First-principles data

When a C atom (in a molecule with no bond to the surface; bonded to H and 2 C; one of 4 alike) of intact adsorbed benzotriazole on α-cristobalite SiO2(101) with 4.9 single silanols per nm² (coverage 0.61 per nm²) is calculated with r2SCAN+rVV10, the bond length C-H is 1.08 Å, the shortest bond length C-C is 1.38 Å, the longest bond length C-C is 1.41 Å and the height above the adsorbate-free surface's top heavy atom is 2.7 Å.